PBEsol gives La4PtO8 in #65 (pressurized to 1.5 GPa) (remark: doubtful) a hole effective mass (harmonic mean over directions) of 6.633 mₑ.

r2SCAN gives Pb4Po3Te in #221 a Hill shear modulus of 24.44 GPa, a VRH-averaged elastic modulus E of 60.99 GPa, a second-order elastic constant C11 of 109.2 GPa, a second-order elastic constant C12 of 5.90 GPa and a second-order elastic constant C44 of 14.03 GPa.

r2SCAN predicts that Hf4ZnGaN2 in #187 (ε_[11-20] = +2%, uniaxial) has a unit-cell parameter a of 3.219 angstrom, a c of 13.67 angstrom, a theoretical density of 11.75 g/cm^3, a mean nearest-neighbour distance of 2.382 angstrom, a min. N–1NN distance of 2.212 angstrom and a longest N–neighbour distance in the first coordination sphere of 2.255 angstrom.

PBEsol+DMFT predicts that MgCuZn2Se4 in I-42m (+1% uniaxial strain along [100]) has a largest screened d-shell local moment in the paramagnetic phase of 0.047 μ_B, a largest equal-time local magnetic moment of any d shell of 0.412 μ_B and a quasiparticle mass enhancement of 1.016.

r2SCAN+rVV10 predicts that ScInGaNiO6 in #146 has a mean atomic volume of 10.6 A^3/atom.

HSE06 predicts that Sn2BiScSe2S3 in #8 (+3.6% (001) biaxial strain, out-of-plane dimension fixed) has a calculated minimum direct band gap of 1.183 eV.

TM gives MnFe3Si4 in #146 a DOS near EF (about ±0.2 eV) of 0.533 states/eV per atom, an electron spin polarization in an energy window around EF of -55.77 % and a maximum local spin moment of 0.757 μ_B.

optPBE-vdW predicts that Ta3VCo2 in #42 (ε_[001] = +0.5%, uniaxial) has a mean atomic volume of 15.0 A^3/atom.

PET-OMat-S (machine-learned potential) gives TiW2Mo4Al in #160 (ε_[0001] = -2%, uniaxial) a mean atomic volume of 15.6 A^3/atom.

PET-OMat-S (machine-learned potential) predicts that CaNi2Sb2 in #129 has a min. optical phonon freq. at Γ (imag. as negative) of 14.26 1/cm.

GAM predicts that TaNiSi in #62 has a mean atomic volume of 13.0 A^3/atom.

PBEsol predicts that Pd7Ge2Si2 in P3m1 has a mean atomic volume of 15.4 A^3/atom.